First-principles data

Compound; Symmetry; Case; Theory; Electron affinity [eV]
BeHgS2; Pmn21; (010) surface, 15.3 Å film; PBEsol; 4.25